First-principles data

| compound | symmetry | method | remark | result |
|---|---|---|---|---|
| MgMn4Ni5 | Cmmm | r2SCAN+rVV10 | - | formation energy -0.11 eV per atom |
| AlKO8Si3 | Cm | r2SCAN0 | - | calculated band gap 8.03 eV |
| AlB2DyO6 | C2 | r2SCAN+rVV10 | 4f levels left out | calculated band gap 5.75 eV |
| CoMnN2 | Pna2_1 | r2SCAN meta-GGA | - | volume 10.4 Å³ per atom |
| K2NiF4-type Ba2O4Ru | I4/mmm | r2SCAN meta-GGA | - | volume 15.3 Å³ per atom |
| RbPaS3 | Cmcm | r2SCAN meta-GGA | - | volume 28.8 Å³ per atom |
| SrPa2O6 | P-3m1 | HSE06 hybrid DFT | - | calculated least direct gap 5.04 eV |
| CRe2Tc | P-3m1 | GGA-PBE | - | formation energy -0.01 eV per atom |